Calculations on the band of the Si-O stretch of OH bonded to Si (the higher in wavenumber of 2 such; 2 modes per cell) at the reacting site after the step O-H* + SiMe3(NMe2) → O-SiMe2(NMe2)* + CH4 on a-SiO₂ with 4.1 surface OH sites per nm² (1.5 nm² cell) with r2SCAN+rVV10 (remark: one small patch, and a learned potential made the glass; the product may have lower forms) yield a d_avg of the bonds involved in the stretching mode of 1.605 Å.